Calculated properties

| Crystal | Space group | System | Method | Remark | Zirconium-91 principal hyperfine coupling (smallest in magnitude) [MHz] | Zirconium-91 principal hyperfine coupling (intermediate in magnitude) [MHz] | A(⁹¹Zr) principal value (largest in magnitude) [MHz] |
|---|---|---|---|---|---|---|---|
| ordered Hf₀.₅Zr₀.₅O₂ | Pc | Hᵢ-W_Hf associate, polar orthorhombic phase, Hf and Zr in alternate (001) planes, charge -2, spin 1/2, about C1 symmetry, nucleus: Zr with 7 O at 2.03 to 2.35 Å, 3.76 Å from the atom with the most spin | HSE06 | hardly checked against measurements for such a metal; the isotropic part is numerically unsure by about 3 MHz; the isotropic part lacks core polarization | -7.21 | -7.43 | -9.36 |
| monoclinic ZrO₂ | - | Mg_Zr-Cl_O associate, charge -2, spin 1/2, on the O site with 3 Zr at a mean 2.09 Å, about C1 symmetry, nucleus: Zr with 6 O at 2.12 to 2.29 Å and 1 Cl at 2.48 Å, with the most spin | HSE06 | hardly checked against measurements for such a metal; much of the isotropic part may be the PAW potential's error; the isotropic part is numerically unsure by about 3 MHz; the orbital term is left out, and may be large; the isotropic part lacks core polarization | 32.0 | 57.3 | 73.5 |